Simulation summary

β-gallium oxide [C2/m], substitutional nickel on the gallium site, charge -1, spin 1, on the Ga site with 6 O at a mean 2.00 Å, about Cs symmetry, nucleus: Ga with 6 O at 1.90 to 2.12 Å, 3.02 Å from the atom with the most spin, mean of 2 alike by DD-PBE0 on HSE06 geometries (remark: the isotropic part lacks core polarization) -> A<sub>iso</sub>(⁶⁹Ga) -6.18 MHz, anisotropic part (A∥ − a<sub>iso</sub>)/2 of the ⁶⁹Ga hyperfine interaction 0.52 MHz
gallium nitride (GaN), pair made of a missing nitrogen atom and a hydrogen interstitial defect, charge +1, spin 1/2, about Cs symmetry, nucleus: Ga with 4 N at 1.94 to 1.95 Å, 3.12 Å from the atom with the most spin, mean of 2 alike by DD-PBE0 on HSE06 geometries (remark: this charge is never the stable one; the isotropic part lacks core polarization) -> A<sub>iso</sub>(⁶⁹Ga) 51.6 MHz, anisotropic part (A∥ − a<sub>iso</sub>)/2 of the ⁶⁹Ga hyperfine interaction 2.86 MHz
IGZO (InGaZnO<sub>4</sub>) [P2/m], substitutional lithium on the zinc site, Ga and Zn ordered in rows, charge +1, spin 1, about C1 symmetry, nucleus: Ga with 4 O at 1.84 to 1.87 Å, 2.66 Å from the atom with the most spin by r2SCAN on HSE06 geometries (remark: the isotropic part lacks core polarization; in a test radical the isotropic part was over 25% off the all-electron value) -> A<sub>iso</sub>(⁶⁹Ga) -18.0 MHz, anisotropic part (A∥ − a<sub>iso</sub>)/2 of the ⁶⁹Ga hyperfine interaction -0.25 MHz